Calculated properties

| formula | symmetry | functional | bulk modulus [GPa] |
|---|---|---|---|
| ordered HgTe₀.₂₅S₀.₇₅ | P-43m, No. 215 | LDA | 60 |